Simulation summary

GGA-PBEsol predicts that a thin (11-20)-oriented layer of AuAg (~9 Å thick ({110} of the parent cubic lattice), outermost Ag replaced by Cd) has an electron work function of 4.34 eV. LDA gives an atomically thin sheet of MnNiCl2I2 (space group Cm, #8) (N = 2 layers) (remark: doubtful) an electron work function of 5.06 eV. GGA-PBEsol predicts that the (001) facet of clinocervantite (diantimony tetroxide) (6.5 Å thick) has an electron work function of 5.19 eV. GGA-PBEsol predicts that the (110) facet of CoNiB (space group Fmmm, #69) (7.1 Å thick) has an electron work function of 4.85 eV. HSE predicts that a sheet of C (under +2% of biaxial strain in its plane) (remark: doubtful) has an electron work function of 4.44 eV. GGA-PBEsol gives the (10-10) surface of LaPd2Zn (space group P63/mmc) (7.6 Å film) an electron work function of 3.35 eV. GGA-PBEsol gives the (001) facet of B20 cobalt monosilicide (space group P2_13, #198) (13.2 Å thick) an electron work function of 4.63 eV. In the lab, CoSi (P213) shows a work function of 4.87 eV (polycrystal). r²SCAN gives the (110) facet of niobium phosphide (space group I4_1md, #109) (7.0 Å thick) an electron work function of 3.90 eV. GGA-PBEsol predicts that a thin (110)-oriented layer of MgCd (approximately 8 Å thick, with Sc on the outermost Cd sites) has an electron work function of 3.46 eV. r²SCAN predicts that the (110) facet of TiSiGe (space group F222, #22) (6.3 Å thick) has an electron work function of 4.77 eV. GGA-PBEsol gives the (11-20) facet of tr6-calcium disilicide (7.7 Å thick) an electron work function of 3.57 eV. LDA predicts that the (100) facet of Ag2NiSn (space group P4/nmm, #129) (8.3 Å thick) has an electron work function of 4.70 eV. GGA-PBE gives the (001) surface of Ni3Sn4 (space group C2/m) (10.2 Å film) an electron work function of 4.29 eV. GGA-PBE gives the (010) facet of WNb (space group Cmmm, #65) (9.1 Å thick) an electron work function of 4.60 eV. GGA-PBE predicts that the (100) surface of CuBiOTe (space group P4/nmm) (6.0 Å film) (remark: doubtful) has an electron work function of 3.61 eV. GGA-PBE predicts that the (010) facet of Fe3Co (space group Cmmm, #65) (4.0 Å thick) has an electron work function of 4.74 eV.